orthorhombic Ca6RhPd5 (Cmmm, #65); r2SCAN meta-GGA; absorption of a small sphere in water (400 to 700 nm): 38 μm²/μm³; absorption of a small sphere in water (700 to 1350 nm): 4.5 μm²/μm³